- tetragonal Sr2CoAuN (strontium cobalt gold nitride) (space group P4/mmm): HSE06 incompressibility 73 GPa
- Ba2InAlO5 (space group Imma): PBEsol incompressibility 111 GPa
- cubic intermetallic AgCuAl6 (space group Fm-3m): HSE06 incompressibility 90 GPa
- tetragonal VSnO4 (vanadium tin oxide) (space group I4_1md): PBEsol incompressibility 213 GPa
- cubic intermetallic TaNbW2 (space group Fm-3m): PBEsol incompressibility 259 GPa
- tetragonal Zn2PBr (space group P-4m2): PET-OMAD-S (machine-learned potential) incompressibility 49 GPa
- orthorhombic intermetallic CaMgPb (space group Pnma): PET-OMAD-S (machine-learned potential) incompressibility 36 GPa
- Ti2Fe3S4 (space group Cm): PET-OMat-S (machine-learned potential) incompressibility 71 GPa